PBE0@PBE gives a 2D sheet of ZrAsBr (remark: doubtful) an ionization energy of 5.77 eV.